DFT results

ScMnGa [P4122] by r2SCAN -> volume 17.0 Å³/atom
hexagonal Ir6Sn5B2 [P-62m] by PBE -> formation energy -0.27 eV/atom
monoclinic Li3OsO4 [P2/c] by r2SCAN -> volume 9.0 Å³/atom
orthorhombic AlSiCN [Pmc21] by HSE06 -> calculated band gap 3.88 eV